Computed values

Compound; Symmetry; Case; Method; Static dielectric constant; experiment
scheelite SrWO4; I41/a; +1.5% uniaxial strain along [110], other dimensions held; r²SCAN; 9; unstrained SrWO4 (scheelite, I41/a): static permittivity = 8.1 (ceramic, microwave frequency)